According to r2SCAN (VASP, relaxed, k points: 6), As for Si in plane 5 (site 1, with 4 Si as neighbours) at a contact of amorphous Mo0.33Si0.67 on Si, sample 1 has a segregation energy from the bulk of -0.39 eV, a shift of the electron barrier of -0.765 eV and a volume added by the dopant of 1.82 Å³.

At the HSE06+SOC level, B_Si at the a-Hf0.50Si0.50/Si contact (plane 4, site 2, 4 Si neighbours, sample 1) shows a segregation energy from the bulk of -0.665 eV and a shift of the electron barrier of 0.968 eV.

According to PET-MAD (a learned potential, unrelaxed), S for Si in plane 2 (site 1, with 1 Ti and 4 Si as neighbours) at a contact of amorphous Ti0.50Si0.50 on Si, sample 11 has a segregation energy from the bulk of -0.694 eV.

According to r2SCAN (VASP, relaxed), Sb_Ge at the a-Ti0.50Ge0.50/Ge contact (plane 4, site 1, 4 Ge neighbours, sample 1) has a segregation energy from the bulk of -0.292 eV, a shift of the electron barrier of -0.631 eV and a volume added by the dopant of 9.00 Å³.

According to HSE06+SOC, sulfur incorporated in the film on the germanium site surrounded by 2 nickel and 3 germanium atoms (site 2) in sample 3 of germanium contacted with amorphous Ni0.50Ge0.50 has a segregation energy from the bulk of -2.16 eV and a shift of the electron barrier of -0.154 eV.

At the PET-MAD (a learned potential, unrelaxed) level, sulfur incorporated in the film on the germanium site surrounded by 6 titanium and 2 germanium atoms (site 9) in sample 2 of germanium contacted with amorphous Ti0.50Ge0.50 shows a segregation energy from the bulk of -1.95 eV.

At the PET-MAD (a learned potential, unrelaxed) level, Se for Si in the film (site 11, with 8 Ti and 1 Si as neighbours) at a contact of amorphous Ti0.50Si0.50 on Si, sample 14 shows a segregation energy from the bulk of -1.47 eV.

At the HSE06+SOC level, Se for Ge in plane 1 (site 3, with 1 Ti, 2 Ge and 1 Si as neighbours) at a contact of amorphous Ti0.33(Si,Ge)0.67 on Si0.5Ge0.5, sample 2 shows a segregation energy from the bulk of -1.63 eV and a shift of the electron barrier of -0.682 eV.